compound & system & method & remark & activation energy of diffusion [eV] \\
\hline
added oxygen atom in amorphous Ta$_{39}$Al$_{14}$N$_{47}$ & mean of the supercells, without zero-point correction & PBEsol on rescaled r2SCAN geometries & not checked against measurements; a most stable site has a host atom moved to another place, and a lower one may have been missed; a lower path may have been missed; an unconverged hop may be higher; the glass itself settled at a site, which makes this unsure; for H in metallic glasses such barriers are mostly above the measured ones; a learned potential made the glass & 2.36 \\
added chlorine atom in amorphous Ru$_{80}$P$_{20}$ & in one cell, at the highest saddle of the easiest endless path, with nearby atoms Ru 2.20, Ru 2.24, Ru 2.24, Ru 2.27, Ru 2.29, Ru 2.74 Å away, without zero-point energy & r2SCAN meta-GGA & not checked against measurements; a most stable site has a host atom moved to another place, and a lower one may have been missed; for H in metallic glasses such barriers are mostly above the measured ones; a learned potential made the glass & 2.68 \\
added nitrogen atom in amorphous Ta$_{75}$Si$_{25}$ & one cell, rate-limiting saddle of the minimum-barrier percolation path, Si at 1.82 Å, Ta at 2.12, 2.14, 2.36, 2.44 and 2.65 Å, without ZPE correction & r2SCAN meta-GGA & not checked against measurements; the glass itself settled at a site, which makes this unsure; a most stable site has a host atom moved to another place, and a lower one may have been missed; for H in metallic glasses such barriers are mostly above the measured ones; a learned potential made the glass & 2.67 \\